DFT results

Q: What does DD-r2SCAN give for the nitrogen vacancy complexed with a calcium atom occupying an aluminum lattice site in wurtzite AlN (P63mc, No. 186) (net spin moment: 0 μB for charge +2, 1 μB for charge +1) (remark: such values missed their lab check)?
A: The emission FWHM at 0 K for electron capture in charge state +2 is 0.57 eV and the PL FWHM (0 K, hole capture, initial charge +1) is 0.54 eV.

Task: estimate the DFT-r2SCAN result for a tungsten atom occupying a hafnium lattice site in polar orthorhombic HfO2 (Pca21, No. 29) (net spin moment: 2 μB for charge -2, 1 μB for charge -3) (remark: one charge is never the lowest (negative U); such values missed their lab check).
Answer: PL FWHM (0 K, hole capture, initial charge -3) 0.41 eV

Q: What does DD-r2SCAN give for a sulfur atom occupying an oxygen lattice site in β-Ga2O3 (C2/m, No. 12) (O sublattice position coordinated by 3 Ga atoms, mean separation 1.91 Å, total spin magnetization 1 μB (charge state +1), 0 μB (charge state 0)) (remark: one charge is never the lowest (negative U); the host also self-traps holes; such values missed their lab check)?
A: The PL FWHM (0 K, hole capture, initial charge 0) is 0.47 eV.

Q: What does DFT-r2SCAN give for Ge on Al's site next to a vacancy of O in α-Al2O3 (R-3c) (net spin 0 μB at charge +3 and 1 μB at charge +2, in a metastable form at charge +2) (remark: one charge is never the lowest (negative U); the pair isn't bound at some charges; such values missed their lab check)?
A: The emission FWHM at 0 K for electron capture in charge state +3 is 0.73 eV.

Q: What does HISS give for interstitial H in 3C-SiC (F-43m) (net spin 1 μB at charge 0 and 0 μB at charge -1, in a metastable form at charge 0) (remark: one charge is never the lowest (negative U); such values missed their lab check)?
A: The emission FWHM at 0 K for electron capture in charge state 0 is 0.48 eV and the PL FWHM (0 K, hole capture, initial charge -1) is 0.49 eV.

Task: estimate the DFT-HSE06 result for an oxygen substitutional complexed with a beryllium substitutional in cubic C (Fd-3m, No. 227) (net spin moment: 1 μB for charge -1, 0 μB for charge -2) (remark: such values missed their lab check).
Answer: emission FWHM at 0 K for electron capture in charge state -1 0.27 eV and PL FWHM (0 K, hole capture, initial charge -2) 0.33 eV

Q: What does DFT-r2SCAN give for a silicon atom occupying a lanthanum lattice site in A-La2O3 (total magnetic moment 1 μB for q = 0 and 0 μB for q = -1, metastable configuration at q = -1) (remark: one charge is never the lowest (negative U); depends on the cell's size; the host also self-traps holes; such values missed their lab check)?
A: The PL FWHM (0 K, hole capture, initial charge -1) is 0.40 eV.

Q: What does DFT-r2SCAN give for silicon on the nitrogen site complexed with an aluminum atom occupying a silicon lattice site in β-Si3N4 (N sublattice position coordinated by 3 Si atoms, mean separation 1.73 Å, total spin magnetization 1 μB (charge state +1), 0 μB (charge state 0)) (remark: one charge is never the lowest (negative U); the pair isn't bound at some charges; such values missed their lab check)?
A: The emission FWHM at 0 K for electron capture in charge state +1 is 0.60 eV.

Task: estimate the HISS result for a platinum substitutional complexed with a boron substitutional in diamond cubic Si (Fd-3m, No. 227) (net spin moment: 0 μB for charge +1, 1 μB for charge 0) (remark: such values missed their lab check).
Answer: emission FWHM at 0 K for electron capture in charge state +1 0.11 eV and PL FWHM (0 K, hole capture, initial charge 0) 0.10 eV

Task: estimate the HISS result for an osmium atom occupying a germanium lattice site in rutile GeO2 (P42/mnm, No. 136) (net spin moment: 3 μB for charge +1, 2 μB for charge 0) (remark: the spin is unsure; such values missed their lab check).
Answer: emission FWHM at 0 K for electron capture in charge state +1 0.57 eV and PL FWHM (0 K, hole capture, initial charge 0) 0.56 eV

Q: What does HISS give for a silver atom occupying a hafnium lattice site in ordered Hf0.5Zr0.5O2 (Pc, No. 7) (net spin moment: 0 μB for charge -1, 1 μB for charge -2) (remark: such values missed their lab check)?
A: The emission FWHM at 0 K for electron capture in charge state -1 is 0.64 eV.

Q: What does HISS give for a fluorine atom occupying a nitrogen lattice site complexed with an arsenic atom occupying a nitrogen lattice site in wurtzite GaN (P63mc, No. 186) (net spin moment: 1 μB for charge +1, 0 μB for charge 0) (remark: one charge is never the lowest (negative U); such values missed their lab check)?
A: The PL FWHM (0 K, hole capture, initial charge 0) is 0.45 eV.